First-principles data

formula & space group & experimental value & theory & result \\
\hline
Ca$_2$VO$_4$ & I4$_1$/amd & - & r2SCAN+U & density 3.51 g/cm³; energy above competing phases 131 meV/atom \\
TiS$_2$ & P2$_1$/m & TiS2 (P-3m1): cohesive energy = 4.94 eV per atom (heats of formation); TiS2 (hexagonal, P-3m1): density = 3.22 g/cm³ & DFT (PBE) & density 3.22 g/cm³; energy above competing phases 97 meV/atom; cohesive energy 5.01 eV/atom \\